Task: estimate the transition-state theory on optB88-vdW//r2SCAN+rVV10 (no better than guessing on published processes) result for the initial uptake of bis(ethylcyclopentadienyl)ruthenium after the inhibitor diethyl disulfide (100 Pa; a full layer wherever it stays) on bare Ru(0001) surface versus a methylated amorphous SiO2 surface used to model SiOCH, with 2.8 Si-CH3 and 1.4 OH per nm² (precursor pressure of 10 Pa) (remark: r2SCAN+rVV10 missed its lab check on sticking probabilities; first steps on ideal surfaces, not a film's selectivity; one patch of a glass that a learned potential made; the slab may have a lower form; this approach missed its lab check on selectivity; uptake on Ru(0001) is rough; uptake on SiOCH may be too high).
Answer: lg of the substrate-to-substrate uptake rate ratio, Ru(0001) divided by SiOCH, T = 250 °C 9.6 and lg of the substrate-to-substrate uptake rate ratio, Ru(0001) divided by SiOCH, T = 350 °C 7.2